Calculated properties

We ran r2SCAN meta-GGA on D022 VNi3 (I4/mmm, tetragonal) and found that its bulk modulus K is 241 GPa.
We ran r²SCAN+rVV10 on TlHoTe2 (R-3m, rhombohedral) and found that its bulk modulus K is 37 GPa.
When Tb2Ir2Cu (Immm) is calculated with r2SCAN meta-GGA, the bulk modulus K is 133 GPa.
When TiGe53 (F-43m, cubic) is calculated with r2SCAN meta-GGA, the bulk modulus K is 71 GPa.
We ran r²SCAN+rVV10 on La3Bi2Te (Immm, orthorhombic) and found that its bulk modulus K is 56 GPa.
We ran r2SCAN meta-GGA on orthorhombic KMgCl3 and found that its bulk modulus K is 35 GPa.
We ran r²SCAN+rVV10 on NiBi2 (C2/m, monoclinic) and found that its bulk modulus K is 53 GPa.
When NiHf2N2 (P-3m1) is calculated with r2SCAN meta-GGA, the bulk modulus K is 137 GPa.
When TiTa2C2 (C2/c, monoclinic) is calculated with DFT (PBEsol), the bulk modulus K is 234 GPa.
When InAlBiAs (I212121) is calculated with r2SCAN meta-GGA, the bulk modulus K is 50 GPa.
We ran r2SCAN meta-GGA on Fe4Rh3 (R-3m, rhombohedral) and found that its bulk modulus K is 201 GPa.
We ran r2SCAN meta-GGA on MnFe14Si (Pm-3m, cubic) and found that its bulk modulus K is 166 GPa.
We ran r2SCAN meta-GGA on Ti5Hg2C3 (R-3m, rhombohedral) and found that its bulk modulus K is 153 GPa.
We ran r2SCAN meta-GGA on RbLiS (P4/nmm) and found that its bulk modulus K is 27 GPa.
When AgIn2AlAs2Te2 (P-4m2, tetragonal) is calculated with r²SCAN+rVV10, the bulk modulus K is 55 GPa.
When LuAP (LuAlO3) is calculated with r2SCAN meta-GGA, the bulk modulus K is 221 GPa.